Calculated properties

The (0001) facet of sapphire (Al₂O₃) (4.4 Å film) was studied in MACE-MPA-0+D3(BJ) (machine-learned potential), where its surface formation energy equals 2.2 J m⁻². Experiment gives Al2O3 (R-3c) a mean surface energy of 1 J/m² (from equilibrium with liquid nickel, sessile drop). Within PBE+D3(BJ), In substituting for Mo (site 1 of 3) in NbMo3S8 (Pmm2) (1 in 6) is found to have a length of lattice vector a of 3.260 angstrom, a lattice parameter b of 11.85 angstrom, a unit-cell edge length c of 5.651 angstrom, a ⟨dNN⟩ (dopant site, 6-fold coordination) of 2.564 angstrom and a lattice volume change on a per-atom basis of 3.856 %. A neutral Ge vacancy (site 1 of 6) in SiGe (Cm) (36-atom cell) was studied in LAK, where its computed max. energy gap near EF equals 0.502 eV and its computed energy of the lowest unoccupied state relative to the highest occupied state equals 0.000 eV. Experiment gives Si0.5Ge0.5 (alloy, amorphous) an optical gap of 1.43 eV (film, hydrogenated a-Si,Ge:H, about 50 at.% Ge, magnetron sputtered, Tauc plot). Within PBE, a neutral Cd vacancy (next to 1 Ag, 1 Au and 6 Li) in Li2AuAgCd4 (R3m) (32-atom cell) is found to have a mean outward displacement of first-shell atoms from the defect site of -0.192 angstrom and a maximum atomic displacement in the host lattice of 0.278 angstrom. the SZr(001) surface (P4/nmm) (10.7 Å film) was studied in PBEsol (remark: doubtful: it includes the strain energy of another functional's geometry), where its surface formation energy equals 0.5 J m⁻². Within MACE-MPA-0 (machine-learned potential), the (0001) surface of trigonal Te (P3221) (4.0 Å film) (remark: doubtful) is found to have a surface formation energy of 0.3 J m⁻². Within rev-vdW-DF2, a sheet of monoclinic GeAs (C2/m) (1 layer) is found to have a hole effective mass mh* harmonically averaged over directions of 0.328 mₑ. Within PBEsol, a neutral nitrogen vacancy defect in Ca₂IN (R3̄m) (28-atom cell) (remark: doubtful: the moment doesn't fit the electron count, so bands are partly filled on this k-mesh) is found to have a net spin magnetisation per cell of 0.545 Bohr magnetons and a largest local magnetic moment (spin contribution) of 0.009 Bohr magnetons. The (001) surface of Al (Fm-3m) (10.1 Å film) was studied in PBE, where its workfunction equals 4.3 eV. Experimentally, it has a work function of 4.41 eV (fcc, (001) face). Within PET-OMat-S (machine-learned potential), Sn substituting for In (site 2 of 2) in In2GaSb3 (P3m1) (1 in 8) is found to have a substitutional energy of 0.4 eV. Within revPBE, FeNbO4 (Cmmm) (remark: not the ground state) is found to have a net spin moment of 0.8 μ_B/atom. Within r2SCAN, Ag₈KRbSe₃Te₃ (Pmm2) (remark: doubtful: it includes the strain energy of another functional's geometry) is found to have an excess enthalpy over a mechanical mixture of Pmm2 K₂Ag₈Te₃Se₃ and Pmm2 Rb₂Ag₈Te₃Se₃ of 1.433 meV per atom.